First-principles data

Within PBE0-D3(BJ), the gas-phase reaction Ir(Me-amd)(C2H4)2 + NH3 → Ir(NH2)(C2H4)2 + HMe-amd (Me-amd: N,N'-dimethylacetamidinato) (remark: not checked against measurements; the saddle lies below the separated products; the reactants first form a complex; the barrier from the reactants' complex may be much higher) is found to have an apparent enthalpy barrier of the single step at 298 K, relative to infinitely separated reactants of -17.3 kJ mol⁻¹ and an activation entropy ΔS‡ at 298 K and 1 bar, elementary step, referenced to the isolated reactants of -183 J/(mol K).
The reaction HBr(g) → HBr(surface, split or whole) on initially clean wurtzite ZnO(10-10) surface after adsorption of 0.7 HBr molecules per nm² (1.34 nm² surface cell) was studied in r2SCAN+rVV10 (remark: not checked against measurements), where its avg. reaction energy, zero to current coverage equals -2.43 eV.
Within optB88-vdW//rev-vdW-DF2, CH₂NH₂ adsorbate on Ru/Si-terminated RuSi(110) in the CsCl structure (remark: the same calculation in rev-vdW-DF2 missed its lab check) is found to have a formation energy relative to CH₄(g), NH₃(g) and H₂(g) of 0.67 eV.
the reaction Cu(Me-amd)* → Cu(CH3NC(CH3)NCH2)* + H* on Al-terminated θ-CuAl2(001) (Me-amd: N,N'-dimethylacetamidinate) was studied in rev-vdW-DF2 (remark: the surface itself rearranges), where its C-H bond length in the transition state (breaking bond) equals 1.77 Å, its rigid-slab imaginary frequency at the first-order saddle point, given as a positive number equals 533 cm^-1, its Bader charge on the adsorbate in the transition state (net) equals -3.00 e and its ZPE(TS) − ZPE(reactant state) equals -0.19 eV.
Within HSE06 on r2SCAN+rVV10 geometries, an unsupported GaN(100) film (NaCl structure, Fm-3m, 6 cation layers) (pristine surface) (remark: this method missed its lab check; the k-mesh can miss a band edge) is found to have a mean bulk-based ionization potential (IP) of the top and bottom surfaces of 5.17 eV.
MoO2Cl2 adsorbed on Mo(110) was studied in detailed balance with unit sticking on RPBE//rev-vdW-DF2 (remark: the same calculation in rev-vdW-DF2 missed its lab check on binding energies), where its log10 of the desorption rate constant in s⁻¹ at 200 °C equals -12.0, its log10 of the desorption rate constant in s⁻¹ at 300 °C equals -6.7 and its log10 of the desorption rate constant in s⁻¹ at 400 °C equals -3.1.
The reaction O-H* + ZnCl2 → O-ZnCl* + HCl (first ligand exchange) on hydroxylated β-Ga2O3(010), with 5.8 terminal OH and 5.8 bridging OH per nm² (1.37 nm² cell) was studied in RPBE//r2SCAN+rVV10 (remark: r2SCAN+rVV10 missed its lab check on barriers; a higher saddle may lie on the way; a lower path may exist; the saddle covers only a later part of the step), where its energy barrier measured from the start of the path equals 1.03 eV, its ETS relative to separated reactants equals 1.00 eV and its energy barrier of the reverse surface reaction, from adsorbed products equals 1.15 eV.
Within HSE06 on r2SCAN geometries, an In atom (bonded to 6 O at 2.12 to 2.41 Å) in amorphous In-Zn-O with In:Zn = 5:1 (defect-free, melt-quenched sample 1) (remark: such values missed their lab check, which had only other elements; a learned potential made the glass) is found to have a ¹¹⁵In NMR quadrupolar coupling parameter C_Q of -229 MHz.
Within LAK on r2SCAN geometries, an O atom (bonded to 2 Ga and 1 Zn; 3.07 Å from the defect) at interstitial H (charge -1; as a hydroxyl; nearest metals Ga at 2.4 Å, Ga at 2.5 Å, Zn at 2.5 Å, Zn at 3.2 Å and In at 3.4 Å) in amorphous InGaZnO₄ with a low mass density of 4.75 g cm⁻³ (remark: such values missed their lab check; a learned potential made the glass; metals trap two of the electrons, and in HSE06 such forms are almost never as stable as charge +1; includes a lasting rearrangement of the glass) is found to have a C_Q(¹⁷O) of 4.93 MHz.
The reaction Hf(NEtMe)4 → HfC12H32N4(H)* (in which the surface's O-H bond parts, with what it took from the surface in brackets; Hf(NEtMe)4 = tetrakis(ethylmethylamido)hafnium) at a full inhibitor layer of butylphosphonic acid (bound by BuPO3H2 + OH* → PC4H10O3* + H2O; 3.3 per nm²), less one molecule per cell, on amorphous HfO₂ with 6.7 OH/nm² (1.19 nm² supercell) was studied in optB88-vdW//r2SCAN+rVV10 (remark: not checked against measurements; from a constrained structure, not a true saddle; one patch of a glass that a learned potential made), where its ETS relative to the separated reactants equals -1.73 eV and its change in transition-state energy due to the inhibitor (inhibited − uninhibited, most favorable site on each) equals 0.00 eV.
Within r2SCAN meta-GGA, wurtzite AlN alloyed with Sc at 50% of the cation sites ((0001) film, -2% biaxial strain, Al₂₄Sc₂₄N₄₈ SQS cell, homogeneous polarization switching via the h-BN-like structure) (remark: not checked against measurements) is found to have a ferroelectric switching barrier of 213.3 meV per formula unit and a relative energy of the reversed state (initial state = 0, dopants not redistributed) of 2.5 meV per formula unit.
Within HSE06 hybrid DFT, SrNi₂Ge in P6₃/mmc, no. 194 (relaxed using the r2SCAN functional) is found to have a ρλ along the a axis at constant λ of 7.52 ×10⁻¹⁶ Ω m², a resistivity–mean free path product for transport along c, constant-λ approximation of 77.0 ×10⁻¹⁶ Ω m² and a ρλ product (constant mean free path, from the direction-averaged conductivity) of 10.8 ×10⁻¹⁶ Ω m².